interstitial O near the interface of SiO2 on 4H-SiC(11-20), 1.0 Å into the amorphous SiO2 from interface 2, bonded to 2 Si at charge +2, bonded to 2 Si at charge -2 by r2SCAN (remark: one site in one model; includes a wider rearrangement of the stack; the defect moves or rebonds away from this site; its depth differs with its charge; the same calculation in HSE06 missed its lab check) → transition level above valence band of 4H-SiC (+2/+1) 1.38 eV, transition level above valence band of 4H-SiC (+1/0) 1.94 eV